crystal	symmetry	case	functional	remark	surface energy [J/m²]
Rb2C14Te3	P1	(0 0 1) slab	r2SCAN+rVV10	-	0.1
TiNbAl2	I4/mmm	(1 0 0) slab	PBEsol	-	1.9
pseudobrookite-type MgTi2O5	-	(0 2 3) slab	r2SCAN	-	0.9
ZrIr	Cmcm	(1 5 1) slab	r2SCAN	-	1.9
RaYPd4Ge2Si2	P4/mmm	(0 0 1) slab, another cut	r2SCAN	-	0.8
Ag8CuMg15Ga7TiS32	P1	(0 1 -1) slab	r2SCAN	may be polar	0.6
Ba9Sn11O30	P1	(120) surface	r2SCAN	may be polar	1.1
MgBeGa	Pnma	(1 0 1) slab	r2SCAN	-	0.9
PdSn2	Cmce	(3 1 1) slab	r2SCAN	-	0.6
Li3In3SiTe4Se4	Pc	(1 0 1) slab	r2SCAN+rVV10	-	0.4
RhMo2O6	P42/mnm	(1 1 1) slab	r2SCAN	-	1.3
LiMnPd14S16	Cm	(1 0 1) slab	r2SCAN	-	0.9
Ba4Bi5As2	P2/m	(1 0 2) slab	r2SCAN+rVV10	-	0.4
CoPtP	Pmn21	(0 1 1) slab, no spin	r2SCAN	-	1.6
Ba4PtO6	R-3c	(01-12) slab	r2SCAN	-	0.9
Mg12Zn7Al2	Cmmm	(1 1 3) slab	r2SCAN	-	0.8
Mg3Ni3Al2	R-3m	(01-12) surface, no spin	r2SCAN	-	1.5
Ti16WRu15	Fm-3m	(3 3 1) slab	r2SCAN	-	3.0
V5B12	R-3m	(01-18) surface	r2SCAN	-	3.2
pyrite-type IrTe2	-	(2 1 0) slab	r2SCAN+rVV10	-	0.8
TiNiZn2	Fm-3m	(2 1 1) slab, no spin	r2SCAN	-	1.6
LaIr2Si	I41/amd	(1 1 8) slab	r2SCAN	-	1.6
Ca7Mg16GeF48	C2	(1 0 0) slab	r2SCAN	-	0.9
LiNdCl4	I41/a	(1 0 1) slab	r2SCAN+rVV10	-	0.4